- D022 TaNi3 (space group I4/mmm): HISS calculated electronic band gap 0.00 eV